Formula & System & Method & Remark & Tilt of the oscillation direction away from ⟨111⟩ for one of the two F atoms of the defect complex [deg] \\
\hline
Ge & F$_\text{i}$–F$_\text{i}$, at the measured lattice, charge 0, C2h symmetry, local vibrational mode: the 3rd highest of 4, shared by the defect's F and F & r²SCAN & the cell may be too small & 2 \\